First-principles data

crystal & symmetry & case & functional & result \\
\hline
W2B & I4/mcm & Ge(W), 1/16 substitution & hybrid DFT (HSE06) & near-Fermi-level density of states (DOS, window half-width ≈ 0.4 eV) 0.389 states/eV per atom \\
Sc4Ge2O & I4/mmm & - & HSE12s & near-Fermi-level density of states (DOS, window half-width ≈ 0.4 eV) 0.641 states/eV per atom \\
Hf3Ti3C2N4 & P4mm & Se substituting for N (site 3 of 4), 1 in 16 & DFT (PBEsol) & near-Fermi-level density of states (DOS, window half-width ≈ 0.4 eV) 0.255 states/eV per atom \\
Co3Ni5Cu2 & P3m1 & Fe(Co) (site 3 of 3), x_Fe = 8.33% & DFT (r2SCAN) & near-Fermi-level density of states (DOS, window half-width ≈ 0.4 eV) 0.897 states/eV per atom; spin polarization near the Fermi level -68.85 %; net μ_spin per cell 37.16 Bohr magnetons; largest single-site spin moment (m_max) 3.019 Bohr magnetons \\